Calculated properties

Within LDA, ordered GeS₀.₂₅Se₀.₅Te₀.₂₅ (Pm) (-2.25% uniaxial strain along [010], other dimensions held) is found to have a calculated energy band gap of 0.27 eV. Within PBEsol, ordered W₀.₅Mo₀.₅ (Imma) (started as C2/m) is found to have a ΔHf of -0.01 eV/atom. Ba2FeTaO6 (P4/mmm) (+1.5% shear strain between [001] and [110]) was studied in LDA, where its calculated energy band gap equals 0.00 eV. Within LDA, PtCuAl2 (P4mm) (remark: doubtful: it includes the strain energy of another functional's geometry) is found to have a ΔHf of -0.35 eV/atom.